When a Si atom (bonded to 1 H at 1.48 Å and 3 C at 1.86 to 1.88 Å; bonded to the added H; 0.9 Å into the 4H-SiC from the interface at the Si face (0001) of 4H-SiC) at interstitial H (charge 0; spin moment 1 μB; 0.6 Å into the amorphous SiO2 from the interface at the Si face (0001) of 4H-SiC) in a stack of SiO<sub>2</sub> on 4H-SiC(0001) and (000-1) is calculated with PBEsol ΔSCF on HSE06 geometries (remark: atoms' shifts narrowly missed their lab check; one small model of the interface; the frozen core made Si's shifts 12% too large in test molecules), the initial-state contribution to the Si 2p core-level shift relative to the mean line position inside defect-free 4H-SiC is -0.47 eV and the screening contribution to the Si 2p binding-energy shift, referenced to the average peak position inside the 4H-SiC without the defect is 0.19 eV.